According to r²SCAN, the (110) surface of MoIr in P4/mmm (9.7 Å film) has a surface formation energy of 3.40 J/m². According to PET-MAD-S 1.6 (machine-learned potential), the (11-20) surface of Ba4SSe3 in R-3m (4.6 Å film) has a surface formation energy of 0.58 J/m². At the r²SCAN level, O substituting for N in SrNiSiN in P4/nmm (1 in 8) shows an a-axis lattice constant of 3.779 Å, a unit-cell edge length c of 8.640 Å, an average distance from the dopant atom to the nearest neighboring atom of 1.708 Å and a change in average atomic volume of -0.429 %. According to r²SCAN-L, a neutral Ga vacancy in famatinite-type In3GaAs4 in I-42m (32-atom cell, from the pure elements) has an E_f of 3.38 eV.